Calculated properties

1. Sc₃FeAl₃Ge₂ (P-62m, #189): r2SCAN G 83.4 GPa, Young modulus 197 GPa, ν 0.18, density 4.53 g/cm3, inverse volume compressibility 103 GPa, universal anisotropy factor A_U 0.13
2. TiMn₅Al₄ (P4/mmm, #123): r2SCAN average Bader volume of Ti 10.8 Å^3, average Bader volume of Mn 16.3 Å^3, average Bader volume of Al 12.2 Å^3
3. SrAlSi₅O₂N₇ (P1, #1): r2SCAN compression modulus 152 GPa
4. TiRuF₆ (R-3, #148): r2SCAN+U elastic stiffness C15 -11.2 GPa